Computed values

LMBJ run on Zn₅Ga₂S₈ (I4̄m2, #119) finished: theoretical band gap E_g = 3.16 eV
GGA-PBEsol run on ZnSnF₆ (R3̄, #148), (0001) biaxial strain, ε_∥ = +3%, ε_⊥ = 0 (remark: without LO-TO splitting) finished: highest Γ-point phonon frequency = 598 cm⁻¹
GGA-PBEsol run on Ta2ZrN3 (P63/mmc) finished: intrinsic resistivity at 300 K = 22.2 μΩ·cm
SCAN+rVV10 run on MgSc₂Ni (P4/mmm, #123) finished: atomic volume = 19.2 Å3/atom
SOGGA run on MgScAgNi (F-43m) finished: atomic volume = 16.4 Å3/atom
r²SCAN run on Zr₆PdSb (Pm3̄, #200) finished: mass density = 7.575 g cm⁻³, avg. NN distance r_NN = 2.789 angstrom, a-axis length = 5.540 angstrom, mean Zr-site bond distance (CN = 14) = 3.219 angstrom
HSE run on CuGa₃As₂Te₂ (P4̄m2, #115), +1% biaxial strain parallel to (110) finished: theoretical band gap E_g = 0.85 eV
OFR2 run on HfNbMo2 (Pm), on the lattice of TiNbMo2 finished: average DOS within approximately ±0.2 eV of the Fermi level = 0.916 states/eV per atom, ⟨v_F⟩ = 4.708 10⁵ m/s
r2SCAN+D3(BJ) run on WOCl₄ (P1̄, #2) (remark: without LO-TO splitting) finished: highest Γ-point phonon frequency = 1048 cm⁻¹
HSE run on Cs4Sn3PbSb4 (P3m1), -0.8% biaxial strain in the (10-10) plane finished: theoretical minimum vertical band gap = 0.632 eV, total energy per atom referenced to zero strain = 0.619 meV atom⁻¹, mean in-plane normal stress in the tension-positive convention = -0.297 GPa
HSE run on LaCo₂Ge₂ (I4/mmm, #139) (remark: without LO-TO splitting) finished: highest Γ-point phonon frequency = 294 cm⁻¹
HSE06+BSE run on KY₂NbO₆ (C2/m, #12) finished: E_b (lowest direct exciton) = 1.060 eV, energy of the first bright exciton = 4.429 eV, refractive index at λ = 589 nm from the Bethe–Salpeter equation = 2.051
r²SCAN run on ZrWMo₂ (Fm3̄m, #225) finished: intrinsic resistivity at 300 K = 7.5 μΩ·cm
CAM-B3LYP run on AgTl4AlSe8 (P-42m) finished: atomic volume = 30.4 Å3/atom
PET-MAD-S 1.6 (machine-learned potential) run on Ta₄AlGe (I422, #97) finished: Hill shear modulus = 96.36 GPa, VRH-averaged elastic modulus E = 243.9 GPa, second-order elastic constant C11 = 269.9 GPa, second-order elastic constant C12 = 124.1 GPa, second-order elastic constant C13 = 117.6 GPa, second-order elastic constant C33 = 302.1 GPa
r²SCAN run on AgZnVS4 (I-4) (remark: doubtful) finished: static k value = 14.4
PBEsol0 run on CsH₂I (Pmmn, #59) finished: theoretical minimum vertical band gap = 6.085 eV
HSE run on Cd₂PtAg (P4/mmm, #123) finished: frequency of the lowest Γ-point optical mode (negative values denote imaginary frequencies) = 66.00 cm⁻¹
DFT-LDA run on Cs2NaRhF6 (Fm-3m), +1.5% biaxial strain in the (001) plane finished: total energy per atom referenced to zero strain = 1.926 meV atom⁻¹, mean in-plane normal stress in the tension-positive convention = 1.357 GPa
N12 run on cubic diamond (C) finished: static k value = 6.5 [expt.: static permittivity = 5.68 (diamond, bulk)]
BEEF-vdW run on Ba4Pd4Te3Se (Imm2), +1% biaxial strain in the (010) plane finished: theoretical band gap E_g = 0.00 eV
TASK run on RbKCa₂As₂ (P4mm, #99) finished: directionally averaged hole effective mass (harmonic mean) = 1.558 m0
optPBE-vdW run on Ba₄Ge₃O₁₀ (I4/mmm, #139), uniaxial [110] strain of -1.5% finished: theoretical minimum vertical band gap = 0.507 eV
MACE-MPA-0 (machine-learned potential) run on MgLaPt (P4/nmm, #129) finished: bulk elastic modulus = 60 GPa
r²SCAN run on Ta₂NbWC₂ (P3m1, #156) finished: ρλ figure of merit for c-axis transport = 13.64 10⁻¹⁶ Ω m²
GGA-PBEsol run on L12 TiIr3 (Pm-3m), at 2 GPa finished: average DOS within approximately ±0.2 eV of the Fermi level = 0.673 states/eV per atom, ⟨v_F⟩ = 4.902 10⁵ m/s
mBEEF run on CdAlAsSe (R3m, #160) finished: atomic volume = 25.5 Å3/atom
PET-OMAD-S+D3(BJ) (machine-learned potential) run on HgMgSe₂ (Pmc2₁, #26), (001) biaxial strain, ε_∥ = +3.6%, ε_⊥ = 0 (remark: without LO-TO splitting) finished: highest Γ-point phonon frequency = 258 cm⁻¹
HSE run on Na2MoOF5 (I4mm) finished: formation energy per atom = -2.61 eV atom⁻¹
r²SCAN run on Fe₆Ir₂RhAu₃ (C2/m, #12) finished: average DOS within approximately ±0.4 eV of the Fermi level = 0.615 states/eV per atom, degree of spin polarisation around E_F = -54.00 %, frequency of the highest optical mode at Γ in the computed cell = 247.7 cm⁻¹, largest local spin magnetic moment μ_spin = 3.311 Bohr magnetons, enthalpy of mixing ΔH_mix from the P4/mmm end members Fe₂RhAu and Fe₂IrAu = -4.178 meV atom⁻¹
r²SCAN run on CdSnO3 (P21/m) finished: frequency of the lowest Γ-point optical mode (negative values denote imaginary frequencies) = 54.32 cm⁻¹, one-third of the trace of the high-frequency dielectric tensor = 3.998, isotropically averaged refractive index n(λ → ∞) = 2.000
MACE-MPA-0 (machine-learned potential) run on CaBi₂ZrO₆ (R3̄, #148) finished: formation energy per atom = -2.36 eV atom⁻¹